Simulation summary

With DD-PBE0 on HSE06 geometries, we obtain for N substituting for O next to an Al vacancy defect in theta-alumina (charge +3, spin 1/2, on the Al site with 4 O at a mean 1.77 Å and the O site with 3 Al at a mean 1.83 Å, about Cs symmetry, nucleus: Al with 6 O at 1.82 to 2.17 Å, 3.08 Å from the atom with the most spin) a quadrupole coupling constant CQ(²⁷Al) of 4.67 MHz and a net spin within the atom's Voronoi cell of 0.003 electrons.